Computed values

* tetragonal YPt₂Zn in P4/mmm, #123, neutral Pt antisite on the Zn site, 32-atom cell, from the pure elements: GGA-PBEsol formation energy 0.23 eV
* cubic MnRhCoZn(110) surface in F-43m, #216, 8.2 Å film: GAM density of states within about 0.2 eV of the Fermi level 1.138 states/eV per atom, spin polarisation near the Fermi level -58.50 %, largest spin moment on one atom 3.910 μB
* In₃Ga₃STe₅, freestanding sheet: HSE calculated widest gap near the Fermi level 1.908 eV, calculated gap between filled and empty levels 1.908 eV
* Zr₂TiS₆, neutral S monovacancy (next to 1 Ti and 2 Zr) in a sheet, 27-atom cell: r²SCAN net spin moment of the cell 2 μB, largest spin moment on one atom 0.406 μB
* Ba2IrCuO6 in I4/m: GGA-PBEsol lattice constant a 5.490 Å, lattice constant c 8.682 Å, density 7.949 g/cm³, mean distance to the nearest neighbour 2.107 Å, mean distance from O to its nearest neighbour 1.944 Å
* monoclinic BaSrTl₄S₄ in P2/m, #10: LDA (remark: doubtful) mean electron effective mass 0.30 m_e
* hexagonal Zr₁₂Ir₂TeSe₃ in P-6, #174: SOGGA (remark: doubtful: it includes the strain energy of another functional's geometry) energy of mixing from Zr6IrTe2 and Zr6IrSe2 in the P-62m structure 4.704 meV/atom
* triclinic Pb₄Sn₂Mg₂Te₃S₅ in P1, #1: GGA-PBEsol calculated band gap 0.37 eV
* hexagonal Mg₃Ag₃Sn in P6₃/m, #176: GGA-PBEsol density of states within about 0.4 eV of the Fermi level 0.290 states/eV per atom
* monoclinic Pd₃AuSn(001) surface in C2/c, #15, 9.2 Å film: r²SCAN+SOC density of states within about 0.2 eV of the Fermi level 0.459 states/eV per atom
* SrIrNiZn in R3m: SevenNet-0 (machine-learned potential) formation energy -0.22 eV/atom
* orthorhombic CaY₂O₄ in Cmcm, #63, vanadium substituting for Y, 1 in 8: HSE calculated widest gap near the Fermi level 3.174 eV, calculated gap between filled and empty levels 3.174 eV, net spin moment of the cell 2 μB, largest spin moment on one atom 1.628 μB
* rhombohedral Ti₆Co₇(10-11) surface in R-3m, #166, 8.1 Å film: r²SCAN (remark: doubtful) net magnetic moment 0.33 μB/atom
* triclinic In₄AlBP₄As₂ in P1, #1: r²SCAN calculated band gap 0.80 eV
* tetragonal Pd₃AgS₄ in P4₂/m, #84, neutral Pd monovacancy (site 2 of 2), 32-atom cell, from the pure elements: r²SCAN+rVV10 formation energy 2.35 eV
* Ca3PtPd2Ni6 in C2/m, Co substituting for Ni, 1 in 18: r²SCAN density of states within about 0.4 eV of the Fermi level 0.722 states/eV per atom, spin polarisation near the Fermi level -48.72 %, net spin moment of the cell 9.895 μB, largest spin moment on one atom 1.943 μB
* rhombohedral InGa₃N₂As₂ in R3m, #160, O substituting for N (next to 4 Ga), 25% O: HSE12 (remark: doubtful) net spin moment of the cell 0.375 μB, largest spin moment on one atom 0.084 μB
* zinc-blende gallium(III) phosphide in F-43m, #216, Pd substituting for Ga, 1 in 27: rVV10 (remark: doubtful) calculated widest gap near the Fermi level 0.946 eV; vs observed: GaP (F-43m): band gap 2.3 eV (p-type)
* tetragonal Ni₄BC in I422, #97: HSE density of states within about 0.4 eV of the Fermi level 0.329 states/eV per atom
* rhombohedral Ge₄P₅N₃ in R3, #146: PET-OMat-S (machine-learned potential) volume 14.7 Å³/atom
* rhombohedral Cr₄BiSe₈ in R-3m, #166, Al substituting for Cr (site 1 of 2), 1 in 8: LDA (remark: doubtful: it includes the strain energy of another functional's geometry) substitution energy -1.16 eV
* tetragonal In₃Ga₂P₅(100) surface in I-4m2, #119, 4.0 Å film: GGA-PBEsol surface energy 0.60 J/m2
* trigonal Hf₆C in P-31m, #162: GGA-PBEsol density of states within about 0.4 eV of the Fermi level 0.820 states/eV per atom
* trigonal Y₃PdIn₅ in P31m, #157, neutral interstitial Pd, 27-atom cell: r²SCAN density of states within about 0.4 eV of the Fermi level 0.318 states/eV per atom